DFT results

compound	space group	experiment	functional	remark	net moment [μB/atom]
Eu₂Ta₂O₇Cl₂	C2/m	-	r2SCAN	the magnetic order is undecided	0.92
K₂NiC₂	P3̄m1	-	r2SCAN	-	0.00
Sc₂Cu₈Be₉	R3̄m	-	r2SCAN	-	0.00
Tl₃TaS₄	I4̄3m	-	optB86b-vdW	-	0.00
UGeAs	P4/nmm	-	r2SCAN	-	0.00
tin(II) oxide (SnO)	P2₁3	-	PBE	-	0.00
Ba₂MgCd₃Bi₄	P4̄m2	-	PBE	-	0.00
tungsten(III) fluoride (WF₃)	Fd3̄m	-	r2SCAN+U+rVV10	-	0.00
Cs₂CaMgBi₂	P4̄m2	-	r2SCAN+rVV10	-	0.00
TiCr₂	P6/mmm	-	r2SCAN	-	0.00
TlCrS₂	R3m	TlCrS2 (phase not stated): saturation moment per atom = 0.497 μB (powder, 3 K)	HSE06+D3	-	0.75
TlPdCrF₆	Pmmm	-	r2SCAN+U	-	0.00
Zn₂Cr₄SeS₇	R3m	-	r2SCAN	-	0.86
Hf₂Ni₂IrPt₃	Cmmm	-	r2SCAN	-	0.06
Gd₆FeBi₂	P6̄2m	-	r2SCAN+rVV10	-	5.12
ZrIn3	I4/mmm	-	r2SCAN	-	0.00